Computed values

Cu₅Bi (space group No. 12) by GGA-PBEsol → mean distance from the Bi site to its 12 nearest neighbours 2.774 Å